formula  symmetry  system  functional  isotropic component of the boron-11 hyperfine interaction [MHz]  axial part b of the boron-11 hyperfine tensor (where A∥ = a + 2b) [MHz]  ¹¹B nuclear quadrupole coupling eQV_zz/h [MHz]  net spin within the atom's Voronoi cell [electrons]
h-BN  P6_3/mmc  Si_B–Mg_B, at the measured lattice, charge +1, spin 1/2, about C1 symmetry, nucleus: B with 3 N at 1.43 to 1.44 Å, 1.43 Å from the atom with the most spin  PBEsol on HSE06 geometries  -12.8  3.79  3.45  0.006